| formula | space group | method | result |
|---|---|---|---|
| F10MgZr2 | C2/c, #15 | r2SCAN | mean Bader charge (Mg) 1.81 e; mean Bader charge (Zr) 2.91 e; mean Bader charge (F) -0.76 e |
| AlITe | C2/m, #12 | r²SCAN+rVV10 | energy above hull 0.0 meV/atom; cohesive energy 3.21 eV/atom; density 4.33 g/cm³; formation energy with spin-orbit coupling -0.629 eV/atom |
| GaLa2N3 | C2/c, #15 | r2SCAN | electrons per atom (filled shells, La 5d) 1.5; band centre from the valence band top (filled shells, La 5d) -2.08 eV; electrons per atom (filled shells, La 4f) 0.2; band centre from the valence band top (filled shells, La 4f) -1.21 eV; electrons per atom (filled shells, Ga 4s) 0.7; band centre from the valence band top (filled shells, Ga 4s) -7.80 eV |
| O7RaRb2U2 | I4/mmm, #139 | HSE06 | calculated least direct gap 3.78 eV |